First-principles data

| Compound | Case | Functional | Remark | Result |
|---|---|---|---|---|
| amorphous InGaZnO4 (cooled at 270 K/ps) | Zn atom (bonded to 4 O; 3.96 Å from the defect) at interstitial H (charge +1; as a hydroxyl; nearest metals Ga at 2.5 Å, Zn at 2.5 Å, Ga at 2.7 Å, Ga at 3.4 Å and In at 3.4 Å) | r2SCAN | not checked against measurements; a learned potential made the glass; without the cell's charged background, about 0.2 eV higher per unit of positive charge; with the core hole its sign may differ | initial-state Zn 1s binding-energy shift (relative to its element's mean in the defect-free film) -0.68 eV; initial-state Zn 1s binding-energy shift (relative to the same atom without the defect) 0.04 eV |
| amorphous phase of TiO₂ | reaction Ti-O + HF → Ti-F + H-O of one molecule with one Ti-O bond, at one 1.88 Å bond picked for a low transition state, with the attacked Ti bonded to 6 O, and the leaving O to 3 Ti at angles of 94° and 131° to the bond, before the molecule comes | r2SCAN+rVV10 | a learned potential made the glass | Bader charge of the attacked Ti 2.30 e; Bader charge of the leaving O -1.18 e |